Compound, Symmetry, System, Method, Remark, Result
orthorhombic RuB₂, -, -, r2SCAN+D3(BJ)-ATM, doubtful: it includes the strain energy of another functional's geometry, enthalpy of formation -0.31 eV/atom
monoclinic CoAl₇, "C2/m, no. 12", "(010) slab, 5.7 Å film", DFT (PBEsol), -, average nearest-neighbor distance ⟨d_NN⟩ 2.567 Å; film thickness measured between the outermost atomic centers 4.365 Å; minimum distance between any two atoms 2.404 Å